Calculated properties

At the harmonic transition-state theory on optB88-vdW//rev-vdW-DF2 level, the step CH3CH(CH3)OH* → CH3C(CH3)OH* + H* on p-cymene-precovered Ru(0001) (0.6 p-cymene/nm²) (1.59 nm² cell, cymene: p-cymene) (remark: the same calculation in rev-vdW-DF2 missed its lab check on clean surfaces' barriers; may be too fast, as any rise to the separated fragments isn't counted) shows a log10 of the forward rate constant in s⁻¹ (200 °C) of 3.8, a log10 of the forward rate constant in s⁻¹ (300 °C) of 5.3 and a log10 of the forward rate constant in s⁻¹ (400 °C) of 6.4.
At the harmonic transition-state theory on RPBE//rev-vdW-DF2 level, the reaction cyclo[CH2CH2CHCHCH]* → CpH* + H* on Si-terminated ZrSi2(021) (axes c < a < b) shows a log10 of the forward rate constant in s⁻¹ (200 °C) of 2.0, a log10 of the forward rate constant in s⁻¹ (300 °C) of 4.0, a log10 of the forward rate constant in s⁻¹ (400 °C) of 5.3 and a log10 of the backward rate constant in s⁻¹ (300 °C, per site at unit coverages) of 4.0.
According to harmonic transition-state theory on RPBE//rev-vdW-DF2, CH3Cl(a) → CH3(a) + Cl(a) on RuAl(110)-Al/Ru has a log10 of the forward rate constant in s⁻¹ (200 °C) of 6.4, a log10 of the forward rate constant in s⁻¹ (300 °C) of 7.7, a log10 of the forward rate constant in s⁻¹ (400 °C) of 8.7, a log10 of the backward rate constant in s⁻¹ (300 °C, per site at unit coverages) of -0.6 and a log10 of the reaction probability per collision from the gas (300 °C) of -7.0.
At the harmonic transition-state theory on optB88-vdW//rev-vdW-DF2 level, the reaction TaH(NH2)Cp2* → Ta(NH2)Cp2* + H* on N-terminated ε-TaN(10-11) (remark: the same calculation in rev-vdW-DF2 missed its lab check on barriers; an adsorbate's ring lies on the surface, and has nearly left its metal) shows a log10 of the forward rate constant in s⁻¹ (200 °C) of 6.4, a log10 of the forward rate constant in s⁻¹ (300 °C) of 7.7 and a log10 of the forward rate constant in s⁻¹ (400 °C) of 8.7.
According to harmonic transition-state theory on r2SCAN+rVV10//rev-vdW-DF2, the reaction Al(CH3O)Cl* → AlCl* + CH3O* on Al-terminated D0₂₃-ZrAl3(110) (remark: the same calculation in rev-vdW-DF2 missed its lab check on barriers) has a log10 of the forward rate constant in s⁻¹ (200 °C) of 4.8, a log10 of the forward rate constant in s⁻¹ (300 °C) of 6.1, a log10 of the forward rate constant in s⁻¹ (400 °C) of 6.9 and a log10 of the backward rate constant in s⁻¹ (300 °C, per site at unit coverages) of 8.4.
According to harmonic transition-state theory on r2SCAN+rVV10//rev-vdW-DF2, the reaction Ti(CH3)Cl3* → Ti(CH2)Cl3* + H* on Al-terminated Al3Ti(110) precovered with 17.1 H per nm² (1.4 nm² cell) (remark: the same calculation in rev-vdW-DF2 missed its lab check on clean surfaces' barriers; the search may have missed a lower arrangement of the layer; a lower path may have been missed; may be too fast, as any rise to the separated fragments isn't counted) has a log10 of the forward rate constant in s⁻¹ (200 °C) of 0.6, a log10 of the forward rate constant in s⁻¹ (300 °C) of 2.6 and a log10 of the forward rate constant in s⁻¹ (400 °C) of 4.0.
At the harmonic transition-state theory on RPBE//rev-vdW-DF2 level, the decomposition of surface-bound CHCHCCH(O)CH2CH2CC to surface-bound CCHCCH(O)CH2CH2CC and hydrogen adatom on Ir(100) shows a log10 of the forward rate constant in s⁻¹ (200 °C) of 3.5, a log10 of the forward rate constant in s⁻¹ (300 °C) of 5.2, a log10 of the forward rate constant in s⁻¹ (400 °C) of 6.5 and a log10 of the backward rate constant in s⁻¹ (300 °C, per site at unit coverages) of 6.7.
At the harmonic transition-state theory on RPBE//rev-vdW-DF2 level, the elementary step Al(CH3)3F* + * → Al(CH3)2F* + CH3* on Mo(321) (remark: a bond is so stretched that an adsorbate may be little more than its pieces) shows a log10 of the forward rate constant in s⁻¹ (200 °C) of 12.8, a log10 of the forward rate constant in s⁻¹ (300 °C) of 12.8 and a log10 of the forward rate constant in s⁻¹ (400 °C) of 12.8.
According to harmonic transition-state theory on optB88-vdW//rev-vdW-DF2, conversion of surface-bound cyclo[CH(O)CHCH2CH2CHCH] to cyclo[CH(O)CHCHCH2CHCH] by O adatoms, with OH* as co-product, on Rh(100) (remark: the same calculation in rev-vdW-DF2 missed its lab check on barriers) has a log10 of the forward rate constant in s⁻¹ (200 °C, per site at unit coverages) of -0.4, a log10 of the forward rate constant in s⁻¹ (300 °C, per site at unit coverages) of 1.9 and a log10 of the forward rate constant in s⁻¹ (400 °C, per site at unit coverages) of 3.5.
According to harmonic transition-state theory on optB88-vdW//rev-vdW-DF2, cyclo[CCCHCHCHCH]* → CCHCHCHCHC* on Pt(111) (remark: the same calculation in rev-vdW-DF2 missed its lab check on barriers) has a log10 of the forward rate constant in s⁻¹ (200 °C) of -1.2, a log10 of the forward rate constant in s⁻¹ (300 °C) of 1.4, a log10 of the forward rate constant in s⁻¹ (400 °C) of 3.1 and a log10 of the backward rate constant in s⁻¹ (300 °C) of 0.7.
According to harmonic transition-state theory on RPBE//rev-vdW-DF2, the dissociation of adsorbed HI into adsorbed H and I on the Si-terminated (112) surface of tetragonal WSi2 at an initial oxygen coverage of 14.5 atoms/nm² (surface cell area 1.24 nm²) (remark: the surface itself rearranges; the layer has a lower arrangement that the search missed; the barrier may be too high, as the path starts above the reactants' lowest state; the layer rearranges into a higher form than its reference, and a lower one may exist; may include a further rebuilding of the surface; the reactant is unbound in this method, so this means little) has a log10 of the forward rate constant in s⁻¹ (200 °C) of -10.1, a log10 of the forward rate constant in s⁻¹ (300 °C) of -6.1 and a log10 of the forward rate constant in s⁻¹ (400 °C) of -3.3.
At the harmonic transition-state theory on rev-vdW-DF2 level, the reaction MoF5* → MoF4* + F* on Si-terminated Mo3Si(110) precovered with 17.7 Mo per nm² (1.35 nm² cell) (remark: this method missed its lab check on clean surfaces' barriers; an adsorbed state may be short-lived; it may split as it lands; may be too fast, as any rise to the separated fragments isn't counted; further bonds break past the saddle) shows a log10 of the forward rate constant in s⁻¹ (200 °C) of 12.5, a log10 of the forward rate constant in s⁻¹ (300 °C) of 12.5 and a log10 of the forward rate constant in s⁻¹ (400 °C) of 12.5.
According to harmonic transition-state theory on rev-vdW-DF2, TiF4* + H* → TiF3* + HF* over Si/Ti-terminated C54-TiSi2(131), axes labelled so that a < b < c (remark: this method missed its lab check on barriers; the saddle is only one stage's, and another may be higher; DFT didn't follow the whole path) has a log10 of the forward rate constant in s⁻¹ (200 °C, per site at unit coverages) of 0.5, a log10 of the forward rate constant in s⁻¹ (300 °C, per site at unit coverages) of 2.9, a log10 of the forward rate constant in s⁻¹ (400 °C, per site at unit coverages) of 4.6 and a log10 of the backward rate constant in s⁻¹ (300 °C, per site at unit coverages) of 7.7.
According to harmonic transition-state theory on RPBE//rev-vdW-DF2, the reaction cyclo[CH(SiH2)CHCHCHCH]* → cyclo[CH(SiH)CHCHCHCH]* + H* on Mo/Si-terminated tetragonal MoSi2(110) has a log10 of the forward rate constant in s⁻¹ (200 °C) of 11.1, a log10 of the forward rate constant in s⁻¹ (300 °C) of 11.5, a log10 of the forward rate constant in s⁻¹ (400 °C) of 11.8 and a log10 of the backward rate constant in s⁻¹ (300 °C, per site at unit coverages) of 11.8.
At the harmonic transition-state theory on r2SCAN+rVV10//rev-vdW-DF2 level, the reaction Pt(CH3)3(Cp)* → Pt(cyclo[CCHCHCHCH])(CH3)3* + H* on Si-terminated PtSi(011) (axes b < a < c) precovered with 17.7 Pt per nm² (surface cell area 1.58 nm²) (remark: the same calculation in rev-vdW-DF2 missed its lab check on clean surfaces' barriers; an adsorbed state may be short-lived; the surface itself rearranges; may be too fast, as any rise to the separated fragments isn't counted) shows a log10 of the forward rate constant in s⁻¹ (200 °C) of 4.2, a log10 of the forward rate constant in s⁻¹ (300 °C) of 5.9 and a log10 of the forward rate constant in s⁻¹ (400 °C) of 7.0.
At the harmonic transition-state theory on r2SCAN+rVV10//rev-vdW-DF2 level, the reaction H2* → 2 H* on Al/Cu-terminated θ-CuAl2(101) (remark: the same calculation in rev-vdW-DF2 missed its lab check on barriers; only an estimate, as no saddle converged) shows a log10 of the forward rate constant in s⁻¹ (200 °C) of 6.2, a log10 of the forward rate constant in s⁻¹ (300 °C) of 6.8, a log10 of the forward rate constant in s⁻¹ (400 °C) of 7.2, a log10 of the backward rate constant in s⁻¹ (300 °C, per site at unit coverages) of 3.3 and a log10 of the reaction probability per collision from the gas (300 °C) of -4.7.